{"formula": "MgAl2O4 spinel", "sg": "Fd-3m", "case": "Cr on Mg's site", "xc": "DD-RSH-CAM", "remark": "this method missed its lab check", "lower limit of the stable charge states [e]": -1}
{"formula": "zinc-blende GaAs", "sg": "F-43m", "case": "Cr on Ga's site", "xc": "DFT-HSE06", "remark": "this method missed its lab check", "lower limit of the stable charge states [e]": -1}
{"formula": "zinc blende aluminum phosphide", "case": "point defect Ni_{i}", "xc": "r²SCAN with HSE06 band edges", "remark": "a lower state may be missing; a further charge may be stable", "lower limit of the stable charge states [e]": 0.00}
{"formula": "h-boron nitride", "sg": "P6_3/mmc", "case": "point defect Pd_{i}", "xc": "r²SCAN+rVV10 with HSE06 band edges", "remark": "a lower state may be missing", "lower limit of the stable charge states [e]": -2}
{"formula": "YAl3N4", "sg": "Cm", "case": "Ta on Al's site, an ordered alloy, on the 2a site with 4 N neighbours at a mean 1.95 Å", "xc": "DD-RSH-CAM", "remark": "a charge may not be stable", "lower limit of the stable charge states [e]": -1}
{"formula": "disilicon dinitride oxide", "sg": "Cmc2_1", "case": "vanadium incorporated on the silicon sublattice", "xc": "r²SCAN with HSE06 band edges", "remark": "a further charge may be stable; a charge may not be stable; the carriers may be the host's own; this method missed its lab check", "lower limit of the stable charge states [e]": -2}
{"formula": "B-tantala", "sg": "C2/c", "case": "point defect Rh_{Ta}", "xc": "DD-RSH-CAM", "lower limit of the stable charge states [e]": -3}
{"formula": "hexagonal La2O3", "sg": "P-3m1", "case": "interstitial Zn", "xc": "DD-RSH-CAM", "remark": "a lower state may be missing; a charge may not be stable; a further charge may be stable; this method missed its lab check", "lower limit of the stable charge states [e]": -4}
{"formula": "polar orthorhombic zirconium dioxide", "case": "point defect N_{O}, on the 4a site with 3 Zr + 1 O neighbours at a mean 2.23 Å", "xc": "DFT-HSE06", "remark": "a further charge may be stable; not checked against measurements", "lower limit of the stable charge states [e]": -1}
{"formula": "rhombohedral molybdenum disulphide", "case": "point defect Al_{Mo}", "xc": "DD-RSH-CAM", "remark": "a charge may not be stable; this method missed its lab check", "lower limit of the stable charge states [e]": -3}
{"formula": "sapphire (aluminum oxide)", "case": "point defect Pd_{i}", "xc": "DD-RSH-CAM", "remark": "a further charge may be stable; a lower state may be missing; this method missed its lab check", "lower limit of the stable charge states [e]": -2}
{"formula": "rhombohedral bismuth telluride", "sg": "R-3m", "case": "point defect B_{Te}, on the 6c site with 3 Bi + 2 Te neighbours at a mean 3.36 Å", "xc": "r²SCAN+rVV10 with HSE06 band edges", "remark": "a further charge may be stable; a charge may not be stable; this method missed its lab check", "lower limit of the stable charge states [e]": -2}
{"formula": "silicon carbodiimide nitride", "sg": "Aea2", "case": "point defect As_{i}", "xc": "DFT-HSE06", "remark": "a lower state may be missing; a further charge may be stable; the carriers may be the host's own; a charge may not be stable; this method missed its lab check", "lower limit of the stable charge states [e]": -3}
{"formula": "InAl7N8", "sg": "Cm", "case": "Ni on In's site, an ordered alloy", "xc": "r²SCAN with HSE06 band edges", "remark": "this method missed its lab check", "lower limit of the stable charge states [e]": -1}
{"formula": "anatase titanium dioxide", "sg": "I4_1/amd", "case": "point defect Ag_{Ti}", "xc": "DFT-HSE06", "remark": "a further charge may be stable", "lower limit of the stable charge states [e]": -3}
{"formula": "1T-hafnium disulfide", "case": "point defect Cl_{i}", "xc": "DFT-HSE06", "remark": "a lower state may be missing; this method missed its lab check", "lower limit of the stable charge states [e]": -1}